DFT results

At the PBEsol level, substitutional As in epsilon-iron (1 in 36) (remark: doubtful: it relaxed to a cell whose proportions differ from the given one's by over 8%) shows a substitution energy of 0.04 eV.

According to r2SCAN+rVV10, Al5Ni2Pt2Rh in P4/mmm, #123 has a volume of 13.0 Å³ per atom.

According to r²SCAN, PtTa in Cmcm, #63 has a volume of 16.6 Å³ per atom.

At the HSE06 level, a substitutional Cd impurity at the La site in lanthanum(III) tungstate in C2/c, #15 (1 in 4) shows a substitution energy of 9.67 eV.

At the HSE06 level, a neutral Y vacancy (site 2 of 3) in Y5Sc3As8 in R-3m (32-atom cell) shows a calculated gap between filled and empty levels of 0.000 eV.

According to AM05, AuCaSb in P6_3mc, #186 (remark: without LO-TO splitting) has a highest zone-center phonon of 226 cm⁻¹.

According to rSCAN, a freestanding sheet of chromium silicon telluride in R-3, #148 (1 layer) has a magnetic moment of 0.60 μB per atom.

According to r²SCAN, the (100) surface of Ag7Cu in Cmmm (19.4 Å film) has a density of states within about 0.2 eV of the Fermi level of 0.263 states/eV per atom.

According to PBEsol, BiIn2GaS6 in P21/m has a formation energy of -0.59 eV per atom.

According to PBEsol, the (100) face of perovskite O3RhSm (5.7 Å film) has a mean distance to the nearest neighbour of 2.029 Å, a distance between the film's outermost nuclei of 4.906 Å and a shortest distance between two atoms of 1.932 Å.

According to r2SCAN+SOC, SiTaZr in P-62m, #189 has a volume of 17.9 Å³ per atom.

At the r²SCAN level, the (111) surface of PtCu3 in Pm-3m (4.2 Å film) shows a surface energy of 1.65 J/m².

At the HISS level, Co5MnNi4 in Pmmm, #47 shows a calculated band gap of 0.00 eV.

At the PBEsol level, the (100) face of CuIr2Ta in I4/mmm, #139 (7.9 Å film) (remark: doubtful) shows a density of states within about 0.2 eV of the Fermi level of 0.752 states/eV per atom.

At the r²SCAN level, Co2Cu5 in R-3m, #166 shows a density of states within about 0.2 eV of the Fermi level of 0.399 states/eV per atom, a spin polarisation near the Fermi level of -30.46 % and a largest spin moment on one atom of 1.892 μB.

According to LDA, the (110) surface of MnAgAl2 in P4/mmm (5.9 Å film) (remark: doubtful: it includes the strain energy of another functional's geometry) has a surface energy of 1.91 J/m².

At the SOGGA level, a neutral Ag vacancy defect (14-fold site) in Ag4AlMg3 in R-3m, #166 (32-atom cell, from the pure elements) (remark: doubtful: it includes the strain energy of another functional's geometry) shows a formation energy of 1.02 eV.

According to MGGAC, the (101) surface of CaPb in P4/mmm (11.2 Å film) (remark: doubtful) has a density of states within about 0.2 eV of the Fermi level of 0.518 states/eV per atom.

According to PBEsol, In3La3NiPt2 in P-62m, #189 has an elastic constant C33 of 110.9 GPa, an elastic constant C44 of 47.59 GPa, a Poisson's ratio (Hill average) of 0.366, a longitudinal speed of sound in a polycrystal of 3.588 km/s, a transverse speed of sound in a polycrystal of 1.648 km/s and an elastic Debye temperature of 195.4 K.

At the PBEsol level, Co4GaSe8 in F-43m, #216 shows a formation energy of -0.37 eV per atom.

According to GAM, ordered TaVSi2As0.5P1.5 in I4mm, #107 has a calculated band gap of 0.00 eV.

According to r²SCAN, the (11-20) face of AlNV2 in P6_3/mmc, #194 (7.1 Å film) has a density of states within about 0.2 eV of the Fermi level of 0.736 states/eV per atom.

At the r²SCAN level, a substitutional Li impurity at the Ga site (5-fold site) in ordered LaRh2Ga1.5Al0.5 in C222, #21 (1 in 9) shows a lattice constant a of 6.124 Å, a lattice constant b of 6.114 Å, a lattice constant c of 10.02 Å, a mean distance from the doped site to its 5 nearest neighbours of 2.526 Å and a change in volume per atom of -0.340 %.

According to r²SCAN, the (001) face of silver metaborate in C2/c, #15 (5.7 Å film) has a calculated smallest direct gap of 2.630 eV.